Simulation summary

r²SCAN+SOC run on CaAuZn2Ge (I4mm), neutral Ca-on-Au antisite, 25-atom cell, from the pure elements finished: formation energy = 2.2 eV
HSE06 run on SiGe (P4_122, tetragonal), neutral Si_Ge center, Si-rich limit, 64-atom supercell (remark: doubtful: it includes the strain energy of another functional's geometry) finished: formation energy = 0.0 eV
PET-MAD-S 1.6 (machine-learned potential) run on Ga5AlAs2Sb4 (Pm), neutral Sb vacancy (site 3 of 4), 24-atom cell, from the pure elements finished: formation energy = 3.3 eV
r²SCAN run on ScAsO3 (R3m), neutral Sc vacancy, 35-atom cell, from the pure elements finished: formation energy = 10.9 eV
optB88-vdW run on WMoSeTe3 (Pmm2, orthorhombic), neutral Te_W center (next to 6 Te), relative to the pure elements, supercell of 24 atoms (remark: doubtful: it includes the strain energy of another functional's geometry) finished: formation energy = 2.8 eV
r²SCAN run on Hf4FeIr3 (I4/mmm, tetragonal), neutral Fe_Hf center, relative to the pure elements, supercell of 32 atoms finished: formation energy = 1.6 eV
PBEsol run on VNbW2O10 (P4mm), neutral V-on-W antisite, 28-atom cell, from the pure elements finished: formation energy = -1.5 eV
r²SCAN+D3(BJ) run on Ga8Te3Se5 (Pm, monoclinic), neutral Te_i center, relative to the pure elements, supercell of 32 atoms finished: formation energy = 2.0 eV
PBEsol run on Ti5Mn4Co (P4/mmm, tetragonal), neutral V_Ti center (site 1 of 3), relative to the pure elements, supercell of 40 atoms finished: formation energy = 4.3 eV
r²SCAN+rVV10 run on Ti2SnPtS8 (P3m1, trigonal), neutral V_Ti center (site 2 of 2), relative to the pure elements, supercell of 36 atoms finished: formation energy = 6.1 eV
PBEsol run on BaZn2Si2 (I4/mmm, tetragonal), neutral Si_Zn center, relative to the pure elements, supercell of 25 atoms finished: formation energy = 0.7 eV
PBEsol run on Sc3Pd2NiSn3 (P-62m, hexagonal), neutral Sn_Pd center, relative to the pure elements, supercell of 27 atoms finished: formation energy = 2.1 eV
HSE06 run on Y4Ga3Al (Pmm2, orthorhombic), neutral Xe_i center, relative to the pure elements, supercell of 32 atoms (remark: doubtful: it includes the strain energy of another functional's geometry) finished: formation energy = 5.8 eV
r²SCAN run on ZrIr2Cu (P4/mmm, tetragonal), neutral V_Zr center, relative to the pure elements, supercell of 32 atoms finished: formation energy = 5.4 eV
WC run on MgCdZn8Te10 (P1, triclinic), neutral H_i center, relative to the pure elements, supercell of 40 atoms (remark: doubtful: it includes the strain energy of another functional's geometry) finished: formation energy = 1.6 eV
r²SCAN run on In2Ga4BP7 (Cm), neutral P vacancy (site 5 of 7), 28-atom cell, from the pure elements finished: formation energy = 1.8 eV
HSE06 run on Ag10In3SnSb2 (Pm, monoclinic), neutral In_Ag center (site 3 of 10), relative to the pure elements, supercell of 32 atoms (remark: doubtful: it includes the strain energy of another functional's geometry) finished: formation energy = 0.4 eV
BEEF-vdW run on La3Y5S8 (R-3m), neutral La vacancy, 32-atom cell, from the pure elements (remark: doubtful: it includes the strain energy of another functional's geometry) finished: formation energy = 1.4 eV
HSE06 run on PtCu3Al (R3m), neutral Pt-on-Al antisite, 35-atom cell, from the pure elements (remark: doubtful: it includes the strain energy of another functional's geometry) finished: formation energy = -2.0 eV
OFR2 run on Ca3LaSn12 (P4/mmm), neutral La-on-Ca antisite (site 1 of 2), 32-atom cell, from the pure elements (remark: doubtful: it includes the strain energy of another functional's geometry) finished: formation energy = -0.9 eV
TPSS run on Cd4Hg2S3Te3 (P1, triclinic), neutral V_Cd center (site 1 of 4), relative to the pure elements, supercell of 24 atoms (remark: doubtful: it includes the strain energy of another functional's geometry) finished: formation energy = 2.2 eV
TM run on BaNi2Si (P6_3/mmc, hexagonal), neutral V_Ni center, relative to the pure elements, supercell of 32 atoms (remark: doubtful: it includes the strain energy of another functional's geometry) finished: formation energy = 1.2 eV
PBEsol run on CdZnS2 (Pmm2, orthorhombic), neutral O_i center, relative to the pure elements, supercell of 24 atoms finished: formation energy = -0.1 eV
PBEsol run on FrRb2TaTe4 (I-42m, tetragonal), neutral V_Rb center, relative to the pure elements, supercell of 32 atoms finished: formation energy = 2.8 eV
PET-OMat-S (machine-learned potential) run on CuZnCr4S8 (I-4m2), neutral S-on-Cr antisite, 28-atom cell, from the pure elements finished: formation energy = 3.3 eV
AM05 run on Mg2Au3Ag4 (C2/m, monoclinic), neutral Mg_i center, relative to the pure elements, supercell of 36 atoms (remark: doubtful: it includes the strain energy of another functional's geometry) finished: formation energy = 1.5 eV
HSE06 run on NbCo2Te3 (P2_1/m, monoclinic), neutral V_Co center (9-fold site), relative to the pure elements, supercell of 24 atoms (remark: doubtful: it includes the strain energy of another functional's geometry) finished: formation energy = 0.4 eV
SevenNet-l3i5 (machine-learned potential) run on Ag15InSn4 (P4/mmm, tetragonal), neutral In_Ag center (site 3 of 6), relative to the pure elements, supercell of 40 atoms finished: formation energy = 0.3 eV
r²SCAN run on NbPdGe (P-62m, hexagonal), neutral V_Nb center, relative to the pure elements, supercell of 27 atoms finished: formation energy = 1.0 eV
r²SCAN+SOC run on K2AgVS4 (C2/c), neutral S interstitial, 32-atom cell, from the pure elements (remark: doubtful: it includes the strain energy of another functional's geometry) finished: formation energy = 0.8 eV
r²SCAN run on Ti2GeN (R-3m, rhombohedral), neutral V_Ti center, relative to the pure elements, supercell of 28 atoms finished: formation energy = 1.8 eV
PBEsol run on TiV3O6 (R3m, rhombohedral), neutral Ti_V center (site 3 of 3), relative to the pure elements, supercell of 30 atoms finished: formation energy = -1.0 eV